{"compound": "CH4 on the 2×1 Ge(100) surface, each dimer half SH- and half H-terminated, with the SH ends all on one side of the row", "system": "0.78 intact molecules per nm²", "method": "r2SCAN+rVV10", "closest nonbonded contact between adsorbate C and surface H [angstrom]": 2.96, "largest change in C-H bond length on adsorption [angstrom]": 0.002}
{"compound": "CH4 on GaN(10-10) capped by one F per surface Ga and one H per surface N", "system": "1.01 intact molecules per nm²", "method": "r2SCAN+rVV10", "closest nonbonded contact between adsorbate C and surface H [angstrom]": 2.63, "largest change in C-H bond length on adsorption [angstrom]": 0.003}
{"compound": "hexafluoroacetylacetone (enol) adsorbed on Si(110), with one H on each top Si atom", "system": "0.80 intact molecules per nm²", "method": "r2SCAN+rVV10", "remark": "at best metastable, as a reacted form is lower in r2SCAN+rVV10", "closest nonbonded contact between adsorbate C and surface H [angstrom]": 2.66}